DFT results

- γ-InSe in R3m, interstitial Li, in the growth that favours it most, with chemical potentials relative to the elements of -1.49 eV for Li: r2SCAN+rVV10 with HSE06 band edges + a hydrogenic model with r2SCAN's band mass (remark: a lower state may be missing; not checked against measurements) formation energy in the 0 charge state with the Fermi level at the valence band maximum 0.65 eV
- InAl3As4 in #215, palladium on the indium site, chemically ordered alloy, growth conditions giving the lowest formation energy, Δμ(Pd) = -0.75 eV, Δμ(In) = -0.64 eV with respect to elemental Pd and In: r2SCAN with HSE06 band edges (remark: an unsure finite-size correction; not checked against measurements) formation energy in the -3 charge state with the Fermi level at the valence band maximum 6.97 eV
- GaAlSb2 in #115, erbium on the aluminum site, chemically ordered alloy, growth conditions giving the lowest formation energy, Δμ(Er) = -2.23 eV, Δμ(Al) = -0.06 eV with respect to elemental Er and Al: r2SCAN+rVV10 with HSE06 band edges (remark: the defect may not keep this charge in a larger cell; the guest's 4f shell is frozen; not checked against measurements) formation energy in the -1 charge state with the Fermi level at the valence band maximum 3.88 eV
- MgZn3Se4 in #215, hydrogen on the selenium site, chemically ordered alloy, growth conditions giving the lowest formation energy, Δμ(H) = -0.71 eV, Δμ(Se) = -1.7 eV with respect to elemental H and Se: r2SCAN with HSE06 band edges (remark: not checked against measurements) formation energy in the +1 charge state with the Fermi level at the valence band maximum 0.51 eV, formation energy in the -1 charge state with the Fermi level at the valence band maximum 4.82 eV, formation energy in the -2 charge state with the Fermi level at the valence band maximum 8.32 eV, midgap formation energy 1.83 eV
- InAlP2 in P-4m2, Sn on P's site, in the growth that favours it most, with chemical potentials relative to the elements of 0 eV for Sn and -0.76 eV for P: r2SCAN with HSE06 band edges (remark: the defect may not keep this charge in a larger cell; an unsure finite-size correction; not checked against measurements) formation energy in the +3 charge state with the Fermi level at the valence band maximum 1.78 eV
- GeAsSe in #52, tellurium on the selenium site, dopant-favourable growth limit, (Δμ_Te, Δμ_Se) = (0, -0.45) eV with respect to the elements: r2SCAN+rVV10 with HSE06 band edges (remark: the defect may not keep this charge in a larger cell; not checked against measurements) formation energy in the +1 charge state with the Fermi level at the valence band maximum 0.16 eV
- luzonite-type Ga3AlAs4, tantalum interstitial, ordered phase of the alloy, optimal growth conditions for incorporation, Ta chemical potential -0.51 eV relative to its elemental reference: r2SCAN with HSE06 band edges (remark: a lower state may be missing; an unsure finite-size correction; not checked against measurements) formation energy in the +4 charge state with the Fermi level at the valence band maximum 3.43 eV, formation energy in the +3 charge state with the Fermi level at the valence band maximum 2.88 eV
- stibnite Sb2S3, carbon on the sulfur site, substitutional on Wyckoff site 4c, surrounded by 3 antimony atoms at a mean 2.72 Å, atoms taken from and returned to the pure elements: DFT-HSE06 (remark: an unsure finite-size correction; not checked against measurements) formation energy in the +6 charge state with the Fermi level at the valence band maximum -0.67 eV
- MgZnO2 in Pmc21, Ce on Mg's site, an ordered alloy, in the growth that favours it most, with chemical potentials relative to the elements of -4.6 eV for Ce and -2.66 eV for Mg: r2SCAN with HSE06 band edges (remark: the host itself is unstable; the chemical potentials are unsure; an unsure finite-size correction; not checked against measurements) formation energy in the +2 charge state with the Fermi level at the valence band maximum -3.73 eV, midgap formation energy 0.14 eV
- InAl3P4 in #215, palladium on the indium site, chemically ordered alloy, growth conditions giving the lowest formation energy, Δμ(Pd) = -0.79 eV, Δμ(In) = -0.4 eV with respect to elemental Pd and In: r2SCAN with HSE06 band edges (remark: the defect may not keep this charge in a larger cell; not checked against measurements) formation energy in the +3 charge state with the Fermi level at the valence band maximum 2.35 eV
- wurtzite CdSe in P63mc, Au on Cd's site, in the growth that favours it most, with chemical potentials relative to the elements of 0 eV for Au and -1.27 eV for Cd: r2SCAN+rVV10 with HSE06 band edges + a polaron self-interaction correction (remark: not checked against measurements) formation energy in the 0 charge state with the Fermi level at the valence band maximum 1.24 eV, midgap formation energy 1.24 eV
- Ga7AlAs8 in #216, carbon on the aluminum site, chemically ordered alloy, growth conditions giving the lowest formation energy, Δμ(C) = 0 eV, Δμ(Al) = -1.25 eV with respect to elemental C and Al: r2SCAN with HSE06 band edges (remark: not checked against measurements) formation energy in the +1 charge state with the Fermi level at the valence band maximum 3.27 eV, formation energy in the 0 charge state with the Fermi level at the valence band maximum 4.27 eV, formation energy in the -1 charge state with the Fermi level at the valence band maximum 5.51 eV, midgap formation energy 4.01 eV